First-principles data

zircon-type HfSiO₄(101)/cubic SiGe(110); r2SCAN+rVV10; work of separation 0.766 J/m²; shortest distance across 1.77 Å; interface dipole -0.689 eV
monoclinic Ga₂O₃(100)/orthorhombic Rh₂S₃(100); r2SCAN+rVV10; work of separation 0.683 J/m²; shortest distance across 2.38 Å; interface dipole -0.526 eV
fcc Au(110)/tetragonal W₅Si₃(110); r2SCAN+rVV10; work of separation 3.18 J/m²; shortest distance across 2.48 Å; contact potential 0.374 eV
hexagonal ZnO(0001)B/cubic GaN(111)A; r2SCAN+rVV10; work of separation 4.69 J/m²; shortest distance across 1.89 Å; interface dipole 0.124 eV
cubic RbCaF₃(100)/defect chalcopyrite ZnIn₂Te₄(100); r2SCAN+rVV10; work of separation 0.172 J/m²; shortest distance across 2.93 Å; interface dipole -0.105 eV
tetragonal Ni₂B(101)/cubic CaS(100); r2SCAN+rVV10 (remark: this method failed a lab check: work of separation); work of separation 1.49 J/m²
Fm-3m Li2S(111) on C2/c SrAl4O7(110), fit 2; r2SCAN+rVV10; work of separation 1.23 J/m²; shortest distance across 1.84 Å; interface dipole 0.137 eV
cubic Ca(111)/cubic HfB₁₂(111); r2SCAN+rVV10; work of separation 3.33 J/m²; shortest distance across 2.47 Å; contact potential -2.53 eV
cubic KCl(100)/tetragonal NaMgAs(001); r2SCAN+rVV10; work of separation 0.537 J/m²; shortest distance across 2.67 Å; interface dipole 0.0990 eV
tetragonal Ti₅Si₄(001)/cubic RbCl(100); r2SCAN+rVV10 (remark: this method failed a lab check: work of separation); work of separation 0.878 J/m²
fcc Au(111)/cubic C(111); r2SCAN+rVV10 (remark: this method failed a lab check: work of separation); work of separation 0.829 J/m²
I-42d SiO2(001) on Fm-3m ThO2(111); r2SCAN+rVV10; work of separation 2.38 J/m²; shortest distance across 1.63 Å; interface dipole 2.88 eV
Fm-3m NaI(100) on P63mc MgTe(10-10); r2SCAN+rVV10; work of separation 0.235 J/m²; shortest distance across 2.96 Å; interface dipole -1.13 eV
Fm-3m Pd(111) on Fddd TiGe2(111); r2SCAN+rVV10; work of separation 3.57 J/m²; shortest distance across 2.28 Å; contact potential 0.790 eV
cubic ZnSe(110)/orthorhombic InPO₄(112); r2SCAN+rVV10; work of separation 0.386 J/m²; shortest distance across 1.97 Å; interface dipole -0.391 eV
Fm-3m Ir(111) on R-3c Al2O3(0001); r2SCAN+rVV10 (remark: this method failed a lab check: work of separation); work of separation 1.85 J/m²